Calculated properties

Mg2Zn3S5 (space group C2, No. 5); r2SCAN; E_f: -1.24 eV/atom
PNCl2 (space group P41, No. 76); rev-vdW-DF2; E_f: -0.66 eV/atom; vs experiment: P4N4Cl8 (phase not stated): formation enthalpy = -259.2 kcal/mol, or -0.7025 eV/atom (relative to white phosphorus)
ThTe2Se (space group P21/m, No. 11); r2SCAN; E_f: -1.36 eV/atom
NbO (space group P-6m2, No. 187); PBE; E_f: -1.43 eV/atom; vs experiment: NbO (Pm-3m): formation enthalpy = -408.78 kJ/mol, or -2.1183 eV/atom (298 K)
Hf4Ru7As6 (space group Im-3m); PBE; E_f: -0.63 eV/atom
Cs2NiBr6 (space group Fm-3m); PBE; E_f: -0.98 eV/atom
Nd2ZnO4 (space group I-4m2, No. 119); r2SCAN; E_f: -2.98 eV/atom
Pa2O5 (space group I4/m, No. 87); r2SCAN; E_f: -3.86 eV/atom
Cs2MgBrCl3 (space group Pnma, No. 62); HSEsol; E_f: -2.05 eV/atom
YAlO3 (space group I4/mcm); r2SCAN; E_f: -3.59 eV/atom; vs experiment: YAlO3 (perovskite, Pnma): formation enthalpy = -1813.4 kJ/mol (298 K)
ThFe4As12 (space group Im-3, No. 204); r2SCAN; E_f: -0.34 eV/atom
Ba4Cu3TeO12 (space group R-3m, No. 166); r2SCAN; E_f: -1.78 eV/atom
VZn (space group Pm-3m, No. 221); PBE; E_f: 0.19 eV/atom
CoMn3O4 (space group I-42m, No. 121); r²SCAN+U; E_f: -1.78 eV/atom
MgMnCu4 (space group F-43m); r2SCAN; E_f: -0.07 eV/atom
LaGd4N5 (space group R-3m); r2SCAN; E_f: -1.71 eV/atom
NiMoO(PO4) (space group C2/c, No. 15); r²SCAN+U; E_f: -2.06 eV/atom
VIr3 (space group P63/mmc, No. 194); PBE; E_f: -0.51 eV/atom
Dy5Pd2Bi (space group I4/mcm); PBE; E_f: -0.70 eV/atom
CuOsO3 (space group C2/m, No. 12); r2SCAN; E_f: -0.80 eV/atom
ThOF2 (space group P21/m); r2SCAN; E_f: -4.31 eV/atom; vs experiment: ThOF2 (phase not stated): formation enthalpy = -4.325 eV/atom (298 K)
LaRh4In4 (space group P4/nmm, No. 129); r2SCAN; E_f: -0.60 eV/atom
NaVWSbO8 (space group P2, No. 3); r²SCAN+U; E_f: -2.03 eV/atom
Tl2Mn(PO4)2(OH)2 (space group P21/c, No. 14); r²SCAN+U; E_f: -1.78 eV/atom